| formula | system | method | remark | result |
|---|---|---|---|---|
| CH3O(ads) on Cl-precovered Ir(111) with an Cl areal density of 7.8 × 10^14 cm⁻² | 1.03 nm² of surface per periodic cell | optB88-vdW//rev-vdW-DF2 | the same calculation in rev-vdW-DF2 missed its lab check on clean surfaces; the layer rearranges into a higher form than its reference, and a lower one may exist; the search may have missed a lower arrangement of the layer | E_form (ref. CH4(g), H2O(g), H2(g)) 1.57 eV; coverage-induced change in adsorption energy from the clean surface (positive if weaker) 0.50 eV |
| CH3CH2CH2/Cu(111) adsorption system | - | optB88-vdW//rev-vdW-DF2 | the same calculation in rev-vdW-DF2 missed its lab check | reaction energy of formation from gaseous CH4 and gaseous H2 2.15 eV |
| substitutional chlorine impurity (Cl_O) in amorphous In-Ga-Zn-O of composition In:Ga:Zn = 4:2:3 | O site, d(In–O) = 2.05, 2.10, 2.11 Å in the defect-free cell, EF = E_CBM, chemical potentials from ½Cl2 and ½O2 | HSE06 (relaxed in HSE06) | a learned potential made the glass; not checked against measurements; one site in one model | defect formation energy E^f[X^q] for q = +1 1.78 eV |
| CH2CH(CH2)O adsorbed on Mo(110) | - | RPBE//rev-vdW-DF2 | the same calculation in rev-vdW-DF2 missed its lab check | E_form (ref. CH4(g), H2O(g), H2(g)) 2.97 eV |
| Al(N(CH3)2)3F adsorbed on Al-terminated Al3Ta(110) | - | rev-vdW-DF2 | this method missed its lab check | ΔEf (vs. Al(s), CH4(g), NH3(g), HF(g), H2(g)) 0.43 eV |
| MoBr2* on the Mo/N-terminated β-Mo2N(001) surface | - | rev-vdW-DF2 | this method missed its lab check | formation energy, ΔE_form, using solid Mo, HBr gas and H2 gas as references -2.83 eV |
| SiBr3 adsorbed on Si-terminated HfSi(210) (axes b < c < a) | - | optB88-vdW//rev-vdW-DF2 | the same calculation in rev-vdW-DF2 missed its lab check | E_form (ref. HBr(g), SiH4(g), H2(g)) -4.64 eV |
| N2 molecule at an interstitial site in amorphous InGaZnO with an In:Ga:Zn ratio of 3:1:1 | site: beside a void, form at q = 0: N2 molecule, metal bonds: Zn at 2.47 Å on the first N, none on the second N, EC − EF = 0 eV, reference: N2(g) | DD-PBE0 | a learned potential made the glass; not checked against measurements; without dispersion; one site in one model | defect formation energy E^f[X^q] for q = 0 1.52 eV |
| N-for-O substitution in amorphous In-Zn oxide with 1 In to every 3 Zn | O site originally coordinated by three Zn (1.93, 2.02, 2.03 Å) and one In (2.11 Å), EF at the CBM, referenced to ½N2 and ½O2 | HSE06 | a learned potential made the glass; not checked against measurements, and a related check on crystals missed; a single hole may be bound too weakly; one site in one model | defect formation energy E^f[X^q] for q = 0 4.40 eV |
| substitutional nitrogen impurity (N_O) in amorphous In-Ga-Zn-O of composition In:Ga:Zn = 5:1:3 | O site originally coordinated by two Zn (1.91, 1.98 Å) and two In (2.16, 2.23 Å), Fermi level at the CBM, relative to ½N2 and ½O2 | DD-PBE0 | a learned potential made the glass; not checked against measurements, and a related check on crystals missed; one site in one model | defect formation energy E^f[X^q] for q = +1 5.78 eV; defect formation energy E^f[X^q] for q = -1 3.47 eV |
| Ta(CH3O)3 adsorbed on N-terminated ε-TaN(10-11) | - | RPBE//rev-vdW-DF2 | the same calculation in rev-vdW-DF2 missed its lab check | formation energy (reference phases: Ta(s), CH4(g), H2O(g), H2(g)) 0.33 eV |
| Cl-for-O substitution in amorphous In-Ga oxide with 1 In to every 2 Ga | O site with Ga–O = 1.83 Å and In–O = 2.06, 2.15 Å before defect formation, EF = E_CBM, chemical potentials from ½Cl2 and ½O2 | r²SCAN | a learned potential made the glass; not checked against measurements; one site in one model; in a larger cell the conduction band may take its electrons | defect formation energy E^f[X^q] for q = -1 3.16 eV |
| an interstitial O2 molecule in amorphous In-Ga-Zn oxide (In:Ga:Zn = 2:1:3) | at a site beside a void where it rests at charge 0 as a triplet O2 molecule, with O bonded to Zn at 2.32 Å, and O bonded to Zn at 2.35 Å, Fermi level at the conduction band minimum, against O2 gas | HISS | a learned potential made the glass; not checked against measurements, and a related check on crystals missed; without dispersion; one site in one model; includes a lasting rearrangement of the glass | defect formation energy E^f[X^q] for q = 0 1.99 eV |
| H_O (one H on an O site) in amorphous In-Ga-Zn oxide with In:Ga:Zn = 2:3:1 | chemical potentials from (1/2)O2 and (1/2)H2, EF at the CB edge, mean value for 6 sites with 1 In/2 Ga coordination | HSE06 | a learned potential made the glass; not checked against measurements; some of its traps are shallow in r2SCAN, and may ionise in a larger cell | defect formation energy E^f[X^q] for q = -1 4.44 eV |
| Ti(cyclo[CCHCHCHCH])Cl3 adsorbed on Si-terminated TiSi(210) (axes b < c < a) | - | optB88-vdW//rev-vdW-DF2 | the same calculation in rev-vdW-DF2 missed its lab check; a bond is so stretched that an adsorbate may be little more than its pieces | formation energy (reference phases: Ti(s), CH4(g), HCl(g), H2(g)) -1.22 eV |
| Al(EtCp)(CH3) adsorbed on Al/Ir-terminated IrAl(110) | - | RPBE//rev-vdW-DF2 | the same calculation in rev-vdW-DF2 missed its lab check | formation energy, ΔE_form, using solid Al, CH4 gas and H2 gas as references 7.06 eV |
| F interstitial in amorphous In-Zn-O (In:Zn = 2:1) | site where it relaxes to a fluoride ion in charge state -1, F coordinated to two In atoms at 2.08 and 2.10 Å, EF at the CBM, relative to ½F2 | HSE06 (relaxed in HSE06) | a learned potential made the glass; not checked against measurements; one site in one model | defect formation energy E^f[X^q] for q = -1 -2.58 eV |
| Cp adsorbed on Al/Rh-terminated RhAl(110) | - | rev-vdW-DF2 | this method missed its lab check | reaction energy of formation from gaseous CH4 and gaseous H2 4.88 eV |
| Ti(NH2)CpCl3 adsorbed on N/Ti-terminated TiN(100) | - | r²SCAN+rVV10//rev-vdW-DF2 | the same calculation in rev-vdW-DF2 missed its lab check | ΔEf (vs. Ti(s), CH4(g), HCl(g), NH3(g), H2(g)) -2.71 eV |
| CH2OH/Ru(10-15) adsorption system | - | RPBE//rev-vdW-DF2 | the same calculation in rev-vdW-DF2 missed its lab check | E_form (ref. CH4(g), H2O(g), H2(g)) 1.15 eV |
| Si-terminated NiSi2(111) with an adsorbed N atom | - | rev-vdW-DF2 | this method missed its lab check | reaction energy of formation from gaseous NH3 and gaseous H2 1.39 eV |
| CH3CHC(CH)CHCHCH adspecies on the Si termination of CoSi2(111) | - | RPBE//rev-vdW-DF2 | the same calculation in rev-vdW-DF2 missed its lab check | reaction energy of formation from gaseous CH4 and gaseous H2 9.14 eV |
| N on O's site in amorphous InGaZnO4 of low density (5.53 g/cm³) | at an O site originally bonded to Ga at 1.87 Å, In at 2.11 Å, In at 2.24 Å, In at 2.42 Å, Fermi level at the conduction band minimum, against ½N2 and ½O2 | HISS | a learned potential made the glass; not checked against measurements, and a related check on crystals missed; one site in one model; includes a lasting rearrangement of the glass | defect formation energy E^f[X^q] for q = +1 5.84 eV |
| CHCC adsorbed on Co/Si-terminated CoSi(100) | - | RPBE//rev-vdW-DF2 | the same calculation in rev-vdW-DF2 missed its lab check | reaction energy of formation from gaseous CH4 and gaseous H2 5.70 eV |